DFT results

fluorine interfacial diffusion at the coincidence-lattice interface of Rh(111) against N-terminated WC-type TaN(0001), matched at 16:13 surface cells, rotated by 13.9°, TaN strained by 1.5% and 1.5%; r²SCAN (remark: this method missed its lab check; an idealized interface; some host atoms leave their sites in the lowest form; the defect probably lies lower away from the interface); activation energy in the easiest direction minus the bulk value: -0.48 eV; ΔQ + E_seg for the direction of lowest activation energy, with ΔQ = Qgb − Q_bulk: -2.38 eV
Mg diffusion along the Σ5 (210)[001] symmetric tilt grain boundary in fcc Cu; r²SCAN (remark: this method missed its lab check; may depend on the cell's width); activation energy in the easiest direction minus the bulk value: -0.45 eV; ΔQ + E_seg for the direction of lowest activation energy, with ΔQ = Qgb − Q_bulk: -1.15 eV
Bi diffusion along the coincidence interface of Rh(111) with O-terminated α-quartz SiO2(0001), matched at 13:4 surface cells, rotated by 13.9°, SiO2 strained by -1.5% and -1.5%; RPBE (remark: the same calculation in r2SCAN missed its lab check; an idealized interface; metastable, as the host can rebuild around the defect; the defect probably lies lower away from the interface; may depend on the cell's width); activation energy in the easiest direction minus the bulk value: -0.66 eV; ΔQ + E_seg for the direction of lowest activation energy, with ΔQ = Qgb − Q_bulk: -2.53 eV
O diffusion along the Σ3 (110) twist grain boundary in bcc Mo; GGA-PBEsol (remark: the same calculation in r2SCAN missed its lab check; the path in the bulk is nearly flat, and its top is unsure); activation energy in the easiest direction minus the bulk value: 0.87 eV; ΔQ + E_seg for the direction of lowest activation energy, with ΔQ = Qgb − Q_bulk: -0.54 eV